Calculated properties

Within DFT (r2SCAN), the (100) surface of Cd2SeTe in P4/nmm (6.3 Å film) is found to have a mean nearest-neighbour (NN) spacing of 2.733 angstrom, a film thickness t from the outermost nuclear positions of 4.421 angstrom and a minimum nearest-neighbour distance of 2.607 angstrom.
Within DFT (r2SCAN), Sn$_3$Se$_4$(001) surface in C2/m, no. 12 (6.2 Å film) is found to have a mean nearest-neighbour (NN) spacing of 2.646 angstrom, a film thickness t from the outermost nuclear positions of 4.934 angstrom and a minimum nearest-neighbour distance of 2.467 angstrom.
Within DFT-PBEsol, NdP$_5$(001) surface in P2$_1$/m, no. 11 (5.2 Å film) is found to have a mean nearest-neighbour (NN) spacing of 2.307 angstrom, a film thickness t from the outermost nuclear positions of 4.817 angstrom and a minimum nearest-neighbour distance of 2.210 angstrom.
Ta$_7$Cr$_6$(10-11) surface in R-3m, no. 166 (8.4 Å film) was studied in DFT (r2SCAN), where its mean nearest-neighbour (NN) spacing equals 2.484 angstrom, its film thickness t from the outermost nuclear positions equals 7.495 angstrom and its minimum nearest-neighbour distance equals 1.893 angstrom.
Within DFT (r2SCAN), MgScGa(10-10) surface in P-62m, no. 189 (6.0 Å film) is found to have a mean nearest-neighbour (NN) spacing of 2.688 angstrom, a film thickness t from the outermost nuclear positions of 4.417 angstrom and a minimum nearest-neighbour distance of 2.616 angstrom.
Within hybrid DFT (HSE06), PtSnS(100) surface in Pca2$_1$, no. 29 (9.2 Å film) is found to have a mean nearest-neighbour (NN) spacing of 2.397 angstrom, a film thickness t from the outermost nuclear positions of 7.566 angstrom and a minimum nearest-neighbour distance of 2.317 angstrom.
Within DFT (r2SCAN), MgScZr$_2$(110) surface in P4mm, no. 99 (4.5 Å film) is found to have a mean nearest-neighbour (NN) spacing of 2.977 angstrom, a film thickness t from the outermost nuclear positions of 2.187 angstrom and a minimum nearest-neighbour distance of 2.943 angstrom.
Pt$_3$Ni(11-20) surface in R-3m, no. 166 (8.2 Å film) was studied in DFT (r2SCAN), where its mean nearest-neighbour (NN) spacing equals 2.570 angstrom, its film thickness t from the outermost nuclear positions equals 6.668 angstrom and its minimum nearest-neighbour distance equals 2.489 angstrom.
Zn$_3$STe$_2$(100) surface in Imm2, no. 44 (12.4 Å film) was studied in hybrid DFT (HSE06), where its mean nearest-neighbour (NN) spacing equals 2.425 angstrom, its film thickness t from the outermost nuclear positions equals 11.02 angstrom and its minimum nearest-neighbour distance equals 2.272 angstrom.
Within r²SCAN+D3(BJ), a sheet of AgS2 in Fmmm (1 layer) is found to have a mean nearest-neighbour (NN) spacing of 2.200 angstrom, a thickness between the outermost atoms of 3.460 angstrom, an a of 3.653 angstrom and a lattice constant b of 10.64 angstrom.
Within DFT (r2SCAN), Pd$_2$P(111) surface in Fm-3m, no. 225 (13.0 Å film) is found to have a mean nearest-neighbour (NN) spacing of 2.430 angstrom, a film thickness t from the outermost nuclear positions of 10.97 angstrom and a minimum nearest-neighbour distance of 2.395 angstrom.
TaTiSi$_2$(11-20) surface in R-3m, no. 166 (3.6 Å film) was studied in DFT (r2SCAN), where its mean nearest-neighbour (NN) spacing equals 2.440 angstrom, its film thickness t from the outermost nuclear positions equals 2.361 angstrom and its minimum nearest-neighbour distance equals 2.439 angstrom.
The (110) surface of LiAlSe2 in I-42d (10.3 Å film) was studied in hybrid DFT (HSE06), where its mean nearest-neighbour (NN) spacing equals 2.386 angstrom, its film thickness t from the outermost nuclear positions equals 8.954 angstrom and its minimum nearest-neighbour distance equals 2.241 angstrom.
Within hybrid DFT (HSE06), CdSiN$_2$(010) surface in Pna2$_1$, no. 33 (10.0 Å film) is found to have a mean nearest-neighbour (NN) spacing of 1.831 angstrom, a film thickness t from the outermost nuclear positions of 8.991 angstrom and a minimum nearest-neighbour distance of 1.648 angstrom.
Within DFT (r2SCAN), Au$_2$Zn$_2$In(100) surface in P4/mbm, no. 127 (11.7 Å film) is found to have a mean nearest-neighbour (NN) spacing of 2.697 angstrom, a film thickness t from the outermost nuclear positions of 10.06 angstrom and a minimum nearest-neighbour distance of 2.640 angstrom.
Within DFT-PBEsol, a (110) thin film of TiTaMoIr (about 9 Å thick, with Rh for the outermost Ir) is found to have a mean nearest-neighbour (NN) spacing of 2.630 angstrom, a thickness between the outermost atoms of 6.557 angstrom and a distance from a substituted site to the nearest host atom in the film of 2.597 angstrom.
Within DFT (r2SCAN), RuIr$_5$(110) surface in P4/mmm, no. 123 (5.7 Å film) is found to have a mean nearest-neighbour (NN) spacing of 2.634 angstrom, a film thickness t from the outermost nuclear positions of 3.671 angstrom and a minimum nearest-neighbour distance of 2.595 angstrom.
Within DFT (r2SCAN), CaAu$_2$In$_2$(100) surface in I4/mmm, no. 139 (6.5 Å film) is found to have a mean nearest-neighbour (NN) spacing of 2.832 angstrom, a film thickness t from the outermost nuclear positions of 4.796 angstrom and a minimum nearest-neighbour distance of 2.701 angstrom.
Within DFT-PBEsol, a (110) thin film of ScAg$_8$Zn$_2$ (about 8 Å thick (on the ordered crystal's own axes), with Au for the outermost Ag) is found to have a mean nearest-neighbour (NN) spacing of 2.698 angstrom, a thickness between the outermost atoms of 7.026 angstrom and a distance from a substituted site to the nearest host atom in the film of 2.689 angstrom.
Within DFT-PBEsol, CaScAuTe$_3$(010) surface in P2$_1$/m, no. 11 (10.3 Å film) is found to have a mean nearest-neighbour (NN) spacing of 2.790 angstrom, a film thickness t from the outermost nuclear positions of 9.944 angstrom and a minimum nearest-neighbour distance of 2.637 angstrom.
A two-dimensional structure of InGaS$_2$Se in Cmc2$_1$, no. 36 (3 layers) was studied in HSE06+D3, where its mean nearest-neighbour (NN) spacing equals 2.350 angstrom.
Within DFT (r2SCAN), V$_3$Mo$_2$Ru(110) surface in P4/mmm, no. 123 (8.5 Å film) is found to have a mean nearest-neighbour (NN) spacing of 2.542 angstrom, a film thickness t from the outermost nuclear positions of 6.453 angstrom and a minimum nearest-neighbour distance of 2.446 angstrom.
Within DFT (r2SCAN), NbMoPd$_4$(110) surface in Pmmm, no. 47 (9.0 Å film) is found to have a mean nearest-neighbour (NN) spacing of 2.652 angstrom, a film thickness t from the outermost nuclear positions of 6.922 angstrom and a minimum nearest-neighbour distance of 2.347 angstrom.
Within DFT-PBEsol, the (001) surface of Fe3PdNi6 in P21/m (8.2 Å film) is found to have a mean nearest-neighbour (NN) spacing of 2.419 angstrom, a film thickness t from the outermost nuclear positions of 7.213 angstrom and a minimum nearest-neighbour distance of 2.316 angstrom.
Within r²SCAN+D3(BJ), a two-dimensional structure of 1T-titanium disulphide (1 layer) is found to have a mean nearest-neighbour (NN) spacing of 2.419 angstrom, a thickness between the outermost atoms of 2.815 angstrom and an a of 3.408 angstrom.
Within DFT-PBEsol, orthorhombic perovskite terbium cobaltate(100) surface (5.5 Å film) is found to have a mean nearest-neighbour (NN) spacing of 1.924 angstrom, a film thickness t from the outermost nuclear positions of 4.663 angstrom and a minimum nearest-neighbour distance of 1.841 angstrom.
BaAuAl$_2$Ge(100) surface in I4mm, no. 107 (8.9 Å film) was studied in DFT (r2SCAN), where its mean nearest-neighbour (NN) spacing equals 2.747 angstrom, its film thickness t from the outermost nuclear positions equals 6.933 angstrom and its minimum nearest-neighbour distance equals 2.534 angstrom.
CeAgPb(10-10) surface in P6$_3$mc, no. 186 (4.2 Å film) was studied in DFT-PBEsol, where its mean nearest-neighbour (NN) spacing equals 2.952 angstrom, its film thickness t from the outermost nuclear positions equals 2.837 angstrom and its minimum nearest-neighbour distance equals 2.825 angstrom.
The (10-11) surface of Au4In2Sb in R-3m (9.4 Å film) was studied in DFT (r2SCAN), where its mean nearest-neighbour (NN) spacing equals 2.782 angstrom, its film thickness t from the outermost nuclear positions equals 8.021 angstrom and its minimum nearest-neighbour distance equals 2.728 angstrom.
Within DFT (r2SCAN), WRhPt(010) surface in Imm2, no. 44 (9.7 Å film) is found to have a mean nearest-neighbour (NN) spacing of 2.667 angstrom, a film thickness t from the outermost nuclear positions of 7.802 angstrom and a minimum nearest-neighbour distance of 2.609 angstrom.
Within DFT (r2SCAN), CaScPt$_2$Al(100) surface in I-4m2, no. 119 (8.3 Å film) is found to have a mean nearest-neighbour (NN) spacing of 2.621 angstrom, a film thickness t from the outermost nuclear positions of 6.560 angstrom and a minimum nearest-neighbour distance of 2.454 angstrom.
A (001) film of RuNiSi (about 10 Å thick (on the ordered crystal's own axes), with Ir for the outermost Ni) was studied in DFT-PBEsol, where its mean nearest-neighbour (NN) spacing equals 2.342 angstrom, its thickness between the outermost atoms equals 9.589 angstrom and its distance from a substituted site to the nearest host atom in the film equals 2.321 angstrom.